DFT results

[SCAN] CoGe2Al6 (#189): density of states within about 0.2 eV of the Fermi level = 0.226 states/eV per atom
[optB88-vdW] ZrV2C2 (R-3m): density of states within about 0.2 eV of the Fermi level = 0.450 states/eV per atom
[PBEsol] BaWF6 (#225), uniaxial strain ε = -2% along [001] (remark: doubtful: the average over energy may be far from the value at the Fermi level itself, and can even change the other way): density of states within about 0.2 eV of the Fermi level = 1.907 states/eV per atom
[HSE06] MoRh2 (Immm): density of states within about 0.2 eV of the Fermi level = 0.688 states/eV per atom, mean Fermi velocity = 5.580 10⁵ m/s, shear modulus (Hill average) = 138.9 GPa, Young's modulus (Hill average) = 361.3 GPa, Poisson's ratio (Hill average) = 0.300, longitudinal speed of sound in a polycrystal = 6.388 km/s
[OFR2] PtAlSn (F-43m): density of states within about 0.2 eV of the Fermi level = 0.341 states/eV per atom, mean Fermi velocity = 9.848 10⁵ m/s
[WC] MoZrCrRu (#99): density of states within about 0.2 eV of the Fermi level = 0.508 states/eV per atom, mean Fermi velocity = 3.188 10⁵ m/s
[revTPSS] Sc4Zn3Ga (#166): density of states within about 0.2 eV of the Fermi level = 0.807 states/eV per atom
[PBEsol] Ca2FeO3 (Immm): density of states within about 0.2 eV of the Fermi level = 0.496 states/eV per atom, spin polarisation near the Fermi level = -77.94 %, shear modulus (Hill average) = 72.73 GPa, Young's modulus (Hill average) = 180.2 GPa, Poisson's ratio (Hill average) = 0.238, longitudinal speed of sound in a polycrystal = 7.082 km/s